Simulation summary

| Compound | Symmetry | Method | Alloy formation enthalpy from the P3̄m1 parent compounds HfS₂ and TiS₂ [meV atom⁻¹] |
|---|---|---|---|
| ordered Hf₀.₇₅Ti₀.₂₅S₂ | P3̄m1 | PBE+D3(BJ) | 14.57 |